DFT (r2SCAN) run on natalyite (NaVSi2O6) finished: density = 3.52 g/cm³, energy above competing phases = -35 meV/atom, cohesive energy = 6.04 eV/atom
HSE06+D3 run on rhombohedral BiFeO3 (R3c) finished: energy of formation = -1.47 eV per atom
hybrid DFT (HSE06) run on Ba2InSbO6 (Fm-3m) finished: calculated least direct gap = 2.74 eV
hybrid DFT (HSE06) run on Na3La2(BO3)3 (No. 38) finished: calculated band gap = 5.49 eV